* Sc6Zn5In intermetallic in #71: r2SCAN meta-GGA bulk modulus B0 80 GPa
* C16H18O2 in #43: r²SCAN+rVV10 bulk modulus B0 11 GPa
* Au8Zn intermetallic in #71: r2SCAN meta-GGA bulk modulus B0 151 GPa
* K3Cr(OH)6 in #167: r²SCAN+U bulk modulus B0 32 GPa
* TiWAl6 in P4/mmm: r2SCAN meta-GGA bulk modulus B0 137 GPa
* Ni5RhSe8 (nickel rhodium selenide) in #216: r2SCAN meta-GGA bulk modulus B0 97 GPa
* La2YIn intermetallic in #123: r2SCAN meta-GGA bulk modulus B0 42 GPa
* Ti3Pd2Al3 in Immm: r2SCAN meta-GGA bulk modulus B0 133 GPa
* Ni3Pd5 intermetallic in #123: r2SCAN meta-GGA bulk modulus B0 188 GPa
* La3Y4Ag intermetallic in #123: r2SCAN meta-GGA bulk modulus B0 38 GPa
* Ca5SnS6 in C2/m: r2SCAN meta-GGA bulk modulus B0 61 GPa
* Mn2CoZnN (manganese cobalt zinc nitride) in #123: r2SCAN meta-GGA bulk modulus B0 161 GPa
* GaVO3 (gallium vanadium oxide) in #11: r²SCAN+U bulk modulus B0 113 GPa
* Bi5Fe2O12 (bismuth iron oxide) in #12: r²SCAN+U bulk modulus B0 132 GPa
* Y3CoSn3 intermetallic in #12: r2SCAN meta-GGA bulk modulus B0 74 GPa
* MgRhAgIn intermetallic in #216: r2SCAN meta-GGA bulk modulus B0 116 GPa
* Zr4AsSe5 in #12: r2SCAN meta-GGA bulk modulus B0 65 GPa
* MgThN2 (magnesium thorium nitride) in #62: r2SCAN meta-GGA bulk modulus B0 157 GPa
* HfZrGe2 (hafnium zirconium germanide) in #26: r2SCAN meta-GGA bulk modulus B0 135 GPa
* Zr4IrAg intermetallic in #123: r2SCAN meta-GGA bulk modulus B0 127 GPa
* Y2Zn3Ga2 intermetallic in #12: r2SCAN meta-GGA bulk modulus B0 81 GPa
* La2B3Br in #187: r2SCAN meta-GGA bulk modulus B0 74 GPa
* Mg4Ag2Zn3 in P-3m1: r2SCAN meta-GGA bulk modulus B0 63 GPa
* K2AuSb (potassium gold antimonide) in #63: r²SCAN+rVV10 bulk modulus B0 21 GPa
* gaudefroyite (Ca4Mn3O3(BO3)3(CO3)): r²SCAN+U bulk modulus B0 114 GPa
* Zr4FeCo in I422: r2SCAN meta-GGA bulk modulus B0 110 GPa
* Sc3Ru3Ge2P in P-62m: r2SCAN meta-GGA bulk modulus B0 165 GPa
* Cu2HfSe2S in C2/m: r2SCAN meta-GGA bulk modulus B0 57 GPa
* Ba3NiRuSbO9 in P-3m1: r²SCAN+U bulk modulus B0 120 GPa
* Pr3Sb5O12 in #217: r2SCAN meta-GGA bulk modulus B0 62 GPa
* Y2Zn5Ge (yttrium zinc germanide) in #63: r2SCAN meta-GGA bulk modulus B0 88 GPa
* Heusler GdAu2In: r2SCAN meta-GGA bulk modulus B0 97 GPa